GGA-PBEsol predicts that Ba2ZrHfO6 (space group P4/mmm) has an average electron effective mass of 0.49 m_e.